Calculated properties

The etch step (*Si)2(*SiH)Si(OH) + HF(g) + H2O(g) → (*Si)(*SiH)SiF(OH) + *SiH + H2O(g) (HF breaking the Si-Si back bond, with H2O as the proton's relay) on Si(100)-(2×1), with one OH and one H on each dimer, and every OH on the same side of the row (1.18 nm² cell) was studied in HSE06-D3(BJ)//r2SCAN+rVV10 (remark: not checked against measurements), where its coadsorption energy of the two molecules before reaction (negative = bound) equals -1.37 eV, its E$_{rxn}$, isolated reactants to isolated products equals -0.75 eV, its reaction energy to the adsorbed products, referenced to the separated reactants, excluding desorption equals -1.27 eV and its desorption energy of the volatile product equals 0.51 eV.
Within rev-vdW-DF2//r2SCAN+rVV10, the etch step (*O)2SiF2 + HF(g) + H2O(g) → (*O)SiF3 + *OH + H2O(g) (HF breaking the Si-O back bond, with H2O as the proton's relay; once the site has reacted with 1 HF) on α-cristobalite SiO2(101) with 4.9 single silanols per nm² (1.63 nm² cell) (remark: not checked against measurements) is found to have a coadsorption energy of the two molecules before reaction (negative = bound) of -1.24 eV, an E$_{rxn}$, isolated reactants to isolated products of -0.30 eV, a best-site net reaction energy including product desorption, relative to the separated reactants of -0.44 eV, a reaction energy to the adsorbed products, referenced to the separated reactants, excluding desorption of -0.90 eV and a desorption energy of the volatile product of 0.60 eV.
The etch step (*GeH)(*Si)2SiF + HF(g) + H2O(g) → (*GeH)(*Si)SiF2 + *SiH + H2O(g) (HF breaking the Si-Si back bond, with H2O as the proton's relay) on (100)-oriented Si$_{0.5}$Ge$_{0.5}$ with a 2×1 surface whose dimer atoms each carry one H (Si site with initial bond lengths Si–F 1.62 Å, Si–Si 2.35 and 2.36 Å, Si–Ge 2.46 Å, cleavage of the 2.36 Å bond, 1.22 nm² surface cell) was studied in r2SCAN+rVV10 (remark: not checked against measurements; one random arrangement of the alloy), where its coadsorption energy E$_{coads}$ of both reactant molecules (negative = bound) equals -0.94 eV, its E(separated products) − E(separated reactants) equals -0.98 eV, its E(adsorbed products) − E(separated reactants) equals -1.33 eV and its desorption energy E$_{des}$ of the volatile product equals 0.35 eV.
Within HSE06-D3(BJ)//r2SCAN+rVV10 with a CCSD(T) cluster correction, the etch step (*N)3SiF + HF(g) + H2O(g) → (*N)2SiF2 + *NH + H2O(g) (HF breaking the Si-N back bond, with H2O as the proton's relay) on a-Si$_3$N$_4$ with 4.3 NH$_2$/nm² and 4.3 NH/nm² (at the silicon atom that originally has one 1.61 Å Si-F bond and 1.74, 1.74 and 1.75 Å Si-N bonds, losing the 1.74 Å bond, 1.16 nm² per cell) (remark: not checked against measurements; one patch of a glass that a learned potential made; one site of one small amorphous model; the surface is metastable, as it has a lower form) is found to have a coadsorption energy E$_{coads}$ of both reactant molecules (negative = bound) of -1.13 eV.